Computed values

Formula, Space group, System, Functional, Work function [eV]
NiAs-type VP, P63/mmc, "(11-20) surface, 11.0 Å film", DFT-r2SCAN, 4.54